Simulation summary

Calculations on Nd3O3(BO3) (space group Cmc21) with GGA-PBE yield a crystal density of 6.16 g/cm3 and an energy above the convex hull of competing phases of 87 meV/atom.